Compound & Symmetry & Case & Functional & Remark & Result \\
\hline
the gas-phase oxidative addition Rh(hfac)(CO) + HI → RhH(hfac)I(CO) & - & hfac: hexafluoroacetylacetonate & PW6B95-D3(BJ)//ωB97X-D3(BJ) & the same calculation in ωB97M-V missed its lab check on transition metals' reaction enthalpies & reaction enthalpy at 298 K -145.0 kJ/mol \\
amorphous oxide of Ga and Zn in the atomic ratio 1:5 & - & Zn atom (bonded to 5 O; to 4 O without the defect; 2.95 Å from the defect) at an O vacancy holding two H (charge +2; as one H on metal and a hydroxyl; the missing O was bonded to 1 Ga and 3 Zn; nearest metals Ga at 1.7 Å, Zn at 2.1 Å, Zn at 2.1 Å, Zn at 2.3 Å and Zn at 3.4 Å) & LAK on r²SCAN geometries & such values missed their lab check; a learned potential made the glass & quadrupole coupling C_Q of ⁶⁷Zn 23.0 MHz \\
c-CeO₂(111) (fluorite, Fm-3m, free-standing slab, 5 cation layers) & - & at +2% biaxial strain, bare & r²SCAN+rVV10 & not checked against measurements; the k-mesh can miss a band edge & ionisation energy (mean of both faces) 6.40 eV; electron affinity (mean of both faces) 4.37 eV; computed band gap (counting any surface states) 2.03 eV \\
lone Co adatom on the Mn-alloyed Cu(111) surface, with Mn in 25% of top-layer sites & - & - & r²SCAN+rVV10 & not checked against measurements; the added element's arrangement is assumed & hopping diffusion barrier in the easiest direction 0.380 eV; barrier for exchange with a surface atom 0.954 eV \\
Si₂H₆(ads) → SiH₃SiH₂(ads) + H(ads) on Si-terminated NiSi₂(111), CH₂CHCH₂-precovered at 5.2 nm⁻² & - & 1.15 nm² cell & r²SCAN+rVV10//rev-vdW-DF2 & the same calculation in rev-vdW-DF2 missed its lab check on clean surfaces' barriers; the surface itself rearranges; the layer rearranges into a lower form than its reference; the layer has a lower arrangement that the search missed; counts from the reactant's rearranged layer; the search may have missed a lower arrangement of the layer & activation barrier from the adsorbed reactant 1.54 eV \\
organosilicate glass (SiCOH) with 25% of its bridges as Si-CH₂-Si (Si₃₂C₁₆O₄₈H₃₂ model) & - & reaction Si-C + HBr → Si-Br + H-C of one molecule with one Si-C bond, lowest found in a search over such bonds & r²SCAN on r²SCAN+rVV10 geometries & the same calculation in r2SCAN+rVV10 missed its lab check on reaction energies; the glass is a bond-switching model & reaction energy (from the free gas and the empty glass, negative if favourable) -0.87 eV \\
third transition state in the aqueous cleavage of the Si-O bond of Si(OSi(OH)3)F2-OSi(OH)3 (a cluster model of SiO2) by HF2⁻ & - & 3 further explicit waters, etchant at 1 mol/L, associative path; at this point: H transfer & B3LYP-D4/C-PCM & - & Si-O distance (bond to the leaving group) 1.872 Å; magnitude of the imaginary frequency 584 cm-1 \\
the reaction SiH2Cl2* → SiHCl2* + H* on Si-terminated Mo3Si(110) precovered with 8.9 Cl per nm² & - & 1.35 nm² cell & harmonic transition-state theory on r²SCAN+rVV10//rev-vdW-DF2 & the same calculation in rev-vdW-DF2 missed its lab check on clean surfaces' barriers; the layer rearranges into a higher form than its reference, and a lower one may exist; the barrier may be too low, as DFT didn't follow the whole path & log10 of the backward rate constant in s⁻¹ (300 °C, per site at unit coverages) 1.9 \\
Rh & Fm-3m & free-standing 1.21 nm thick (110) film, 9 atomic layers, with 9.8 N atoms/nm² adsorbed in an ordered layer on the top face & r2SCAN meta-GGA & magnetic here, unlike the bulk, perhaps spuriously & height of N above the film's highest atom -0.12 Å; shortest distance from adsorbed N to Rh 1.91 Å \\
HZO (HfZrO₄) & Pc, No. 7 & (V_O + Sr_Hf) complex, polar orthorhombic phase, Hf and Zr in alternate (001) planes, charge +1, spin 1/2, on the O site with 2 Hf and 1 Zr at a mean 2.11 Å, about C1 symmetry, nucleus: Zr with 7 O at 2.07 to 2.26 Å, 2.07 Å from the atom with the most spin & r²SCAN on HSE06 geometries & this charge is never the stable one & quadrupole coupling eQVzz/h of ⁹¹Zr -26.1 MHz; net spin on the atom (in its Voronoi cell) -0.007 electrons \\
Ga₃AlP₄ (gallium aluminum phosphide) & P-43m, No. 215 & Cᵢ, an ordered alloy & HSE06 hybrid DFT & a lower state may be missing; a charge may not be stable; this method missed its lab check & transition level above valence band (+2/+1) 0.14 eV; transition level below conduction band (+2/+1) 2.14 eV \\
fivefold-coordinated site on GaF₃(01-12) & - & reaction Ga(CF3COO)3* → Ga vacancy + Ga(CF3COO)3(g) at a top Ga atom (originally bonded to 5 F), 2.01 nm² cell & RPBE//r²SCAN+rVV10 & not checked against measurements; a state may be metastable & desorption energy of the etch product -0.13 eV \\
SiO₂(101) (α-cristobalite, single SiOH: 4.9 nm⁻²) & - & C atom (in C4H10AlO3; bonded to 3 H and C; one of 2 alike) of the adsorbed product of the step O-AlEt2* + O3 → O-AlEt(OOOEt)* (earlier: AlEt3 monomer binds at O-H and loses Et as C2H6), coverage 0.61 per nm² & r²SCAN ΔSCF on r²SCAN+rVV10 geometries & its lab check passed, but had no case like this; the product may have lower forms & core-level C 1s binding energy (from the vacuum level of the adsorbate-free surface, calibrated to one measured line) 289.90 eV \\
hafnon (hafnium silicate) & - & (V_O + Ti_Hf) complex, charge -2, spin 1, about Cs symmetry, nucleus: O with 1 Si at 1.69 Å and 2 Hf at 2.14 to 2.22 Å, 3.97 Å from the atom with the most spin & HSE06 hybrid DFT & - & principal ¹⁷O hyperfine value (smallest in size) 3.57 MHz; principal ¹⁷O hyperfine value (middle in size) 3.98 MHz; principal ¹⁷O hyperfine value (largest in size) 4.34 MHz; core-polarization part of the isotropic ¹⁷O hyperfine coupling -0.12 MHz \\
amorphous oxide of In and Zn in the atomic ratio 2:1 & - & O atom (bonded to 2 In and 2 Zn; 3.81 Å from the defect) at interstitial H (charge +1; as a hydroxyl; nearest metals Zn at 2.4 Å, In at 2.5 Å, In at 2.6 Å, In at 2.7 Å and Zn at 2.8 Å) & r2SCAN meta-GGA & such values missed their lab check; a learned potential made the glass & quadrupole coupling C_Q of ¹⁷O 2.42 MHz; field-gradient asymmetry η 0.73 \\
hydrogenated amorphous silicon, with 10% H (modelled as H12Si108) & - & reaction Si-H + H2S → Si-SH + H2 of one molecule with one Si-H bond, at one 1.5 Å bond picked for a low transition state, with the attacked Si bonded to 1 H and 3 Si, and the leaving H to 1 Si & PBE0-D3(BJ) on r²SCAN+rVV10 geometries & a learned potential made the glass & computed gap of the cell at Γ (before the molecule comes) 2.23 eV; computed gap of the cell at Γ (with the molecule beside it, before it reacts) 2.17 eV; computed gap of the cell at Γ (in the product) 2.21 eV \\
C2H4 adsorbed on Si0.5Ge0.5(100), with OH on each dimer's Si and H on its Ge, on alternate sides of the row & - & coverage 0.82 per nm², intact & ωB97M-V//r²SCAN+rVV10 & not checked against measurements; one random arrangement of the alloy; at best metastable, as a reacted form is lower in r2SCAN+rVV10 & adsorption energy (negative if bound) -0.32 eV \\
reactant complex of the gas-phase silylation Ni(tmeda)Cl2 + SiHCl3 → Ni(SiCl3)(tmeda)Cl + HCl & - & triplet; tmeda: tetramethylethylenediamine & PW6B95-D3(BJ)//ωB97X-D3(BJ) & not checked against measurements & enthalpy at 298 K relative to the separated reactants -26.6 kJ/mol \\
hexagonal lanthanum oxide & - & (Oᵢ + Hf_La) complex, in its lowest form at each charge & DD-r²SCAN & not checked against measurements & relaxation volume (charge +1, Fermi level at the valence band top) 2.7 Å³; relaxation volume (charge +1, Fermi level at the conduction band bottom) 3.2 Å³; slope of the formation energy with tensile biaxial strain in the (001) plane (charge +1, Fermi level at the valence band top) 73 meV/%; slope of the formation energy with tensile strain under uniaxial stress along [100] (charge +1, Fermi level at the valence band top, minimum over orientations) -30 meV/%; slope of the formation energy with tensile strain under uniaxial stress along [100] (charge +1, Fermi level at the valence band top, maximum over orientations) 76 meV/% \\
unmodified TiN (100) surface & - & ordered monolayer of the phosphonic acid C11H25O4P (R-PO(OH)2 → RPO3H* + ½ H2, R = 11-hydroxyundecyl), 3.2 molecules per nm², 2 per cell & optB88-vdW on rev-vdW-DF2 geometries & not checked against measurements & reaction energy per molecule (from the uncoated surface and the gas, negative if favourable) -4.46 eV \\
clean Ta(110) & - & ordered monolayer of the amine C10H6F17N (R-NH2 → RNH2*, R = 1H,1H,2H,2H-perfluorodecyl), 3.26 molecules per nm², 1 per cell & rev-vdW-DF2 & this kind of calculation missed its lab check; such tilts were far too large & tilt of the tails from the surface normal 32 degrees \\
non-crystalline Ga₂O₃ & - & O atom (of a hydroxyl; neighbours Ga at 1.88 Å (which has 4 O), Ga at 1.96 Å (5 O); H at 0.982 Å; 0.98 Å from the defect) at interstitial H (charge +1; as a hydroxyl; nearest metals Ga at 2.5 Å, Ga at 2.5 Å, Ga at 2.7 Å, Ga at 2.9 Å and Ga at 3.1 Å) & r²SCAN with a full core hole & such values missed their lab check; a learned potential made the glass & shift of the onset of the O K-edge absorption (relative to the same atom without the defect) 1.67 eV; shift of the centroid of the O K-edge absorption (relative to the same atom without the defect) 0.93 eV \\
bare Pd(111) & - & ordered monolayer of the phosphonic acid C10H6F17O3P (R-PO(OH)2 → RPO3H* + ½ H2, R = 1H,1H,2H,2H-perfluorodecyl), 3.81 molecules per nm², 1 per cell & rev-vdW-DF2 & this kind of calculation missed its lab check; r2SCAN+rVV10's magnetism here may be an artefact; such changes were mostly too negative & change in work function on coating 0.72 eV \\
quartz-type germanium dioxide & - & (Y_Ge + Al_Ge) complex, charge -1, spin 1/2, about C1 symmetry, nucleus: Ge with 4 O at 1.72 to 1.75 Å, 3.09 Å from the atom with the most spin & HSE06 hybrid DFT & the isotropic part lacks core polarization & isotropic ⁷³Ge hyperfine coupling a 0.50 MHz; axial ⁷³Ge hyperfine coupling b (A∥ = a + 2b) -0.07 MHz \\